## HfZr2VN4 (No. 5), spin-unpolarized
HISS results
calculated band-gap energy: 0.0 eV

## Zn2CoSn (No. 194)
SevenNet-l3i5 (machine-learned potential) results
C11: 112.5 GPa
C12: 140.6 GPa
C13: 79.07 GPa
C33: 173.7 GPa
C44: 11.66 GPa

## Co3Si (No. 194), +1% strain applied along the [0001] axis
HSE results
average volume per atom: 10 Å³ per atom

## C8H6N2O2S4 (P-1), at 1 GPa
HSE06+D3 results
calculated min. direct gap: 1.896 eV

## Hf2AlC MAX phase
r²SCAN+SOC results
average volume per atom: 16 Å³ per atom

## Ge4Si3 (No. 160)
HSEsol results
calculated band-gap energy: 0.9 eV

## Si2HCl5 (No. 14)
rVV10 results
calculated min. direct gap: 4.667 eV

## MnAl6Ge2 (No. 189)
WC results
average volume per atom: 16 Å³ per atom

## stannite-type copper cadmium tin sulphide, +1% strain applied along the [100] axis
HSE results
average volume per atom: 22 Å³ per atom

## KPrS2 (R-3m)
r²SCAN results
DOS near E_F (about ±0.2 eV): 1.494 states/eV per atom
avg. Fermi velocity v_F: 0.518 10⁵ m/s
spin polarisation in the vicinity of the Fermi level: 100 %
max. atomic spin moment m_s: 2.026 μ_B

## C4O2Se4 (No. 14)
LDA results
remark: doubtful: it includes the strain energy of another functional's geometry
ΔE_f: 0.1 eV atom⁻¹

## GaO (Imm2)
HSE12s results
remark: doubtful
harmonic average of the effective mass of holes over crystal directions: 0.608 m₀